| compound | space group | functional | result |
|---|---|---|---|
| Sc31RhAg32 | Im-3m | r2SCAN | crystal density 6.51 g/cm^3; energy relative to the most stable decomposition products 30 meV/atom; cohesive energy E_c 3.73 eV/atom; total density of states (TDOS) at E_F 0.72 per eV per atom |
| (121)-oriented Hf3Cu4Si4 surface | Immm | r2SCAN | surface energy γ 1.5 J/m2 |
| NbPd6Ag | Cmmm | r2SCAN | magnetic moment per atom 0.0 μ_B/atom |
| MgAg8Cd3In4 | Pm-3m | r2SCAN | theoretical electronic band gap 0.0 eV |